Simulation summary

PBEsol predicts that monoclinic PtBaAs₂O₈ (C2/m, monoclinic) has a bulk modulus of 62 GPa.
PBEsol predicts that SrNbNO2 (P4mm) (+3% shear strain between [100] and [001]) has a static permittivity of 33.